DFT results

## c-silicon, zinc-fluorine pair (Zn_Si–F_i), charge 0, spin 1/2, about Cs symmetry, nucleus: Si with 4 Si at 2.36 Å, 3.7 Å from the atom with the most spin, mean of 2 alike
DD-PBE0 on HSE06 geometries results
remark: the isotropic part lacks core polarization
²⁹Si a_iso: -11.4 MHz
axial spin-dipolar term b of the ²⁹Si A-tensor (A∥ = a_iso + 2b): -3.71 MHz

## β-silicon nitride (P6_3/m), boron-carbon pair (B_Si–C_N), charge -1, spin 1/2, on the N site with 3 Si at a mean 1.73 Å, about Cs symmetry, nucleus: Si with 3 N at 1.74 to 1.76 Å and 1 C at 1.82 Å, 1.82 Å from the atom with the most spin, mean of 2 alike
r2SCAN on HSE06 geometries results
remark: the isotropic part lacks core polarization
²⁹Si a_iso: 42.5 MHz
axial spin-dipolar term b of the ²⁹Si A-tensor (A∥ = a_iso + 2b): -2.11 MHz

## 4H-SiC (P63mc), vacancy of C next to a vacancy of Si, 4H polytype, charge -3, spin 1/2, on the hexagonal site of C and the quasi-cubic site of Si, about Cs symmetry, nucleus: Si with 4 C at 1.87 to 1.90 Å, 6.2 Å from the atom with the most spin, mean of 2 alike
HSE06 hybrid DFT results
remark: the isotropic part lacks core polarization
²⁹Si a_iso: -16.9 MHz
axial spin-dipolar term b of the ²⁹Si A-tensor (A∥ = a_iso + 2b): -1.23 MHz